{"compound": "NaH₃N₂C₂O₃", "space_group": "P2₁/m", "system": "arsenic-for-oxygen substitution (site 1 of 3), 1 in 12", "method": "r2SCAN+D4", "net spin moment of the cell [μB]": 1, "largest spin moment on one atom [μB]": 0.238}
{"compound": "HgSe₆Zn₅", "space_group": "R3", "system": "neutral antisite mercury on the selenium sublattice (site 3 of 4), 24-atom cell", "method": "PBEsol", "remark": "doubtful", "net spin moment of the cell [μB]": 0.445, "largest spin moment on one atom [μB]": 0.052}
{"compound": "SZn", "space_group": "Cm", "system": "cobalt-for-zinc substitution (site 2 of 5), 1 in 15", "method": "PBEsol", "net spin moment of the cell [μB]": 3, "largest spin moment on one atom [μB]": 2.162}
{"compound": "S₆Se₂Sn₃Ti", "space_group": "P3m1", "system": "antimony-for-tin substitution (site 3 of 3), 1 in 12", "method": "mBEEF", "remark": "doubtful: the moment doesn't fit the electron count, so bands are partly filled on this k-mesh", "net spin moment of the cell [μB]": 0.774, "largest spin moment on one atom [μB]": 0.107}